PBE gives tetragonal ScSi2NbO8 [No. 119] (+3.6% biaxial strain in the (001) plane, other dimensions held) (remark: doubtful) a conduction-band effective mass of 2.32 m_0. LDA predicts that HfTe2 [P-3m1] has a volume per atom of 27.5 Å³ per atom.